VFeNiGa in F-43m, No. 216 by r2SCAN meta-GGA → absorption cross section per unit volume of a small sphere in water from 400 to 700 nm 11 μm²/μm³, absorption cross section per unit volume of a small sphere in water from 700 to 1350 nm 3.9 μm²/μm³
BaNi9As5 in P63/mmc by r2SCAN meta-GGA → absorption cross section per unit volume of a small sphere in water from 400 to 700 nm 19 μm²/μm³, absorption cross section per unit volume of a small sphere in water from 700 to 1350 nm 5.5 μm²/μm³
Ca$_{2}$Ir$_{5}$SnSi$_{2}$ in P4/mbm, No. 127 by r2SCAN meta-GGA → absorption cross section per unit volume of a small sphere in water from 400 to 700 nm 20 μm²/μm³, absorption cross section per unit volume of a small sphere in water from 700 to 1350 nm 4.6 μm²/μm³
Y$_{3}$Sn$_{7}$ in Cmmm, No. 65 by r2SCAN meta-GGA → absorption cross section per unit volume of a small sphere in water from 400 to 700 nm 13 μm²/μm³, absorption cross section per unit volume of a small sphere in water from 700 to 1350 nm 3.7 μm²/μm³
NbPt14Zn in P4/mmm by r2SCAN meta-GGA → absorption cross section per unit volume of a small sphere in water from 400 to 700 nm 10 μm²/μm³, absorption cross section per unit volume of a small sphere in water from 700 to 1350 nm 2.7 μm²/μm³
CrNi$_{7}$ in P4/mmm, No. 123 by r2SCAN meta-GGA → absorption cross section per unit volume of a small sphere in water from 400 to 700 nm 11 μm²/μm³, absorption cross section per unit volume of a small sphere in water from 700 to 1350 nm 3.2 μm²/μm³
Ba$_{2}$ZrO$_{3}$ in Immm, No. 71 by r2SCAN meta-GGA → absorption cross section per unit volume of a small sphere in water from 400 to 700 nm 19 μm²/μm³, absorption cross section per unit volume of a small sphere in water from 700 to 1350 nm 7.9 μm²/μm³
Mn$_{3}$SiC in Cmcm, No. 63 by r2SCAN meta-GGA → absorption cross section per unit volume of a small sphere in water from 400 to 700 nm 15 μm²/μm³, absorption cross section per unit volume of a small sphere in water from 700 to 1350 nm 5.0 μm²/μm³
Y$_{4}$N$_{3}$ in R-3m, No. 166 by r²SCAN+rVV10 → absorption cross section per unit volume of a small sphere in water from 400 to 700 nm 23 μm²/μm³, absorption cross section per unit volume of a small sphere in water from 700 to 1350 nm 13 μm²/μm³
CaC18 in P-62m by r²SCAN+rVV10 → absorption cross section per unit volume of a small sphere in water from 400 to 700 nm 24 μm²/μm³, absorption cross section per unit volume of a small sphere in water from 700 to 1350 nm 16 μm²/μm³
SrAu$_{2}$Ge in Cmcm, No. 63 by r2SCAN meta-GGA → absorption cross section per unit volume of a small sphere in water from 400 to 700 nm 14 μm²/μm³, absorption cross section per unit volume of a small sphere in water from 700 to 1350 nm 5.9 μm²/μm³
Rh$_{2}$TaIn in I4/mmm, No. 139 by r2SCAN meta-GGA → absorption cross section per unit volume of a small sphere in water from 400 to 700 nm 8.7 μm²/μm³, absorption cross section per unit volume of a small sphere in water from 700 to 1350 nm 4.2 μm²/μm³
MoMnCo$_{4}$ in F-43m, No. 216 by r2SCAN meta-GGA → absorption cross section per unit volume of a small sphere in water from 400 to 700 nm 9.5 μm²/μm³, absorption cross section per unit volume of a small sphere in water from 700 to 1350 nm 4.2 μm²/μm³
BaAg$_{3}$Zn$_{2}$ in Cmcm, No. 63 by r2SCAN meta-GGA → absorption cross section per unit volume of a small sphere in water from 400 to 700 nm 25 μm²/μm³, absorption cross section per unit volume of a small sphere in water from 700 to 1350 nm 3.8 μm²/μm³
SrLaIn$_{6}$ in Pmm2, No. 25 by r2SCAN meta-GGA → absorption cross section per unit volume of a small sphere in water from 400 to 700 nm 13 μm²/μm³, absorption cross section per unit volume of a small sphere in water from 700 to 1350 nm 3.5 μm²/μm³
BaZnAl$_{2}$ in R-3m, No. 166 by r2SCAN meta-GGA → absorption cross section per unit volume of a small sphere in water from 400 to 700 nm 12 μm²/μm³, absorption cross section per unit volume of a small sphere in water from 700 to 1350 nm 7.8 μm²/μm³
Mg2Ir5AlP2 in P4/mbm by r2SCAN meta-GGA → absorption cross section per unit volume of a small sphere in water from 400 to 700 nm 19 μm²/μm³, absorption cross section per unit volume of a small sphere in water from 700 to 1350 nm 5.2 μm²/μm³
LaAu$_{2}$GaAl in P4/nmm, No. 129 by r2SCAN meta-GGA → absorption cross section per unit volume of a small sphere in water from 400 to 700 nm 22 μm²/μm³, absorption cross section per unit volume of a small sphere in water from 700 to 1350 nm 6.5 μm²/μm³
Hf$_{2}$Zr$_{2}$N$_{3}$ in C2/m, No. 12 by r2SCAN meta-GGA → absorption cross section per unit volume of a small sphere in water from 400 to 700 nm 18 μm²/μm³, absorption cross section per unit volume of a small sphere in water from 700 to 1350 nm 4.9 μm²/μm³
Y$_{2}$NiAu$_{3}$Al$_{4}$ in P-4m2, No. 115 by r2SCAN meta-GGA → absorption cross section per unit volume of a small sphere in water from 400 to 700 nm 24 μm²/μm³, absorption cross section per unit volume of a small sphere in water from 700 to 1350 nm 6.1 μm²/μm³
La4P2TeSe in P2/m by r²SCAN+rVV10 → absorption cross section per unit volume of a small sphere in water from 400 to 700 nm 7.9 μm²/μm³, absorption cross section per unit volume of a small sphere in water from 700 to 1350 nm 20 μm²/μm³
Ba$_{3}$Ca$_{2}$Mg$_{7}$ in R-3m, No. 166 by r2SCAN meta-GGA → absorption cross section per unit volume of a small sphere in water from 400 to 700 nm 32 μm²/μm³, absorption cross section per unit volume of a small sphere in water from 700 to 1350 nm 6.2 μm²/μm³
Mg$_{4}$HfAu$_{5}$ in P4/mmm, No. 123 by r2SCAN meta-GGA → absorption cross section per unit volume of a small sphere in water from 400 to 700 nm 16 μm²/μm³, absorption cross section per unit volume of a small sphere in water from 700 to 1350 nm 2.9 μm²/μm³
HfTiMnRh in F-43m, No. 216 by r2SCAN meta-GGA → absorption cross section per unit volume of a small sphere in water from 400 to 700 nm 9.1 μm²/μm³, absorption cross section per unit volume of a small sphere in water from 700 to 1350 nm 3.5 μm²/μm³